When barium vanadium oxide (Ba2V3O9) (P21) is calculated with r2SCAN+U, the size of the bipolar splitting is 0.00 eV.